Computed values

BiSb3PO4Cl (Cm, #8)
functional: PBE
density: 6.362 g/cm³
nearest-neighbor distance averaged over all atoms: 2.318 angstrom
lattice constant a: 12.52 angstrom
lattice parameter b: 3.792 angstrom
unit-cell parameter c: 7.955 angstrom
angle between the a and c axes of the conventional cell: 103.1 deg

InGaAl2N4 (P3m1, #156), (11-20) slab, 6.5 Å film
functional: PBE
calculated lowest direct band-gap energy E_dir: 1.387 eV

Ga8Te3SeS4, freestanding sheet
functional: HSE06
remark: doubtful
electron affinity χ: 3.71 eV

rutile GeO2 (P42/mnm), (001) surface, 4.3 Å film
functional: HSE06@PBE
calculated band gap: 2.24 eV
experiment: bulk GeO2 (rutile, P42/mnm): band gap = 4.68 eV

CdHgSe2 (P3m1, #156), (11-20) slab, 8.7 Å film
functional: PET-OMat-S (machine-learned potential)
γ_surf: 0.16 J/m2

manganese phosphorus trisulfide (C2/m, #12), freestanding sheet, 2 layers
functional: rev-vdW-DF2
remark: not the ground state
magnetization M: 1.00 μB/atom

YSc2N3 (Cmcm), (001) surface, 11.7 Å film
functional: B3LYP
valence band maximum below the vacuum level: 3.92 eV

TaWSe4 (P-6m2, #187), As-for-Se substitution (next to 3 W), under +0.5% of biaxial strain in the (0001) plane, 25% As
functional: rev-vdW-DF2
electronic density of states near the Fermi level (within about 0.4 eV): 0.629 states/eV per atom

Hf3Si3N8 (R3, #146), neutral Si vacancy, 28-atom cell, from the pure elements
functional: WC
remark: doubtful: it includes the strain energy of another functional's geometry
defect formation enthalpy ΔH_f: 7.70 eV

SnSi3 (P-6m2, #187), neutral Sn vacancy, 32-atom cell, Si-rich
functional: LDA
defect formation enthalpy ΔH_f: 2.18 eV

SrAg2 (Imma, #74)
functional: r2SCAN
electronic density of states near the Fermi level (within about 0.4 eV): 0.359 states/eV per atom

ZrWN2O2 (Pc, #7)
functional: PBEsol
heat of formation: -1.82 eV/atom

VSnSe4 (P2/m), sheet, 2 layers
functional: r2SCAN
remark: doubtful
maximum site-projected spin moment: 1.332 Bohr magnetons

Ga2AlAs3 (Imm2, #44), (010) slab, 12.1 Å film
functional: SevenNet-l3i5 (machine-learned potential)
γ_surf: 0.53 J/m2

BaBiO2Cl (Cmcm, #63), (100) slab, 5.8 Å film
functional: PBE
electron affinity χ: 3.71 eV

scandium tantalate (Cmmm, #65), (100) slab, 6.7 Å film
functional: PBEsol
nearest-neighbor distance averaged over all atoms: 1.886 angstrom
film thickness (nucleus to nucleus): 6.439 angstrom
minimum nearest-neighbour distance: 1.777 angstrom

VNbO4 (P-421m), (100) surface, 4.7 Å film
functional: LDA
remark: doubtful: it includes the strain energy of another functional's geometry
γ_surf: 1.47 J/m2

SnSSe (C2/m, #12), freestanding sheet, 2 layers
functional: PBEsol+D3(BJ)
calculated lowest direct band-gap energy E_dir: 0.989 eV

Na2AgCuO4 (P-1, #2), N-for-O substitution (site 2 of 2), 1 in 12
functional: PBE
lattice constant a: 3.634 angstrom
lattice parameter b: 5.493 angstrom
unit-cell parameter c: 5.599 angstrom
mean dopant–neighbour distance over the 2 closest atoms: 1.915 angstrom
lattice volume change on a per-atom basis: 0.548 %

bcc indium
functional: r2SCAN
lattice constant a: 3.770 angstrom
density: 7.118 g/cm³
nearest-neighbor distance averaged over all atoms: 3.265 angstrom
average distance from In to its 8 nearest neighbors: 3.265 angstrom
experiment: In (distorted cubic close-packed, I4/mmm): density = 7.29 g/cm³ (298 K)

LaRhGe3 (I4mm, #107), (100) slab, 4.4 Å film
functional: WC
electronic density of states near the Fermi level (within about 0.2 eV): 0.691 states/eV per atom

TiNb3Ru6Al2 (P-3m1, #164), (10-10) slab, 7.5 Å film
functional: PET-OMat-S (machine-learned potential)
γ_surf: 2.50 J/m2

bismuth antimonide (P21/m, #11), (010) slab, 11.2 Å film
functional: PBE
electron affinity χ: 4.32 eV

NiAl6 (R-3m, #166)
functional: PBEsol
mean atomic volume: 15.0 Å3/atom